formula, method, remark, "200 °C forward rate constant, log10(k/s⁻¹)", "300 °C forward rate constant, log10(k/s⁻¹)", "400 °C forward rate constant, log10(k/s⁻¹)", "common logarithm of the rate constant of the back reaction in s⁻¹ per site, at 300 °C and unit coverages"
the reaction Al(CH3CH(CH2)CH3)(Cp)* → Al(CH3CH(CH2)CH3)* + (Cp)* on Al/Ir-terminated IrAl(110), harmonic transition-state theory on r2SCAN+rVV10//rev-vdW-DF2, the same calculation in rev-vdW-DF2 missed its lab check on barriers; the saddle is mainly another motion than the bond's breaking, 5.2, 6.7, 7.8, 7.7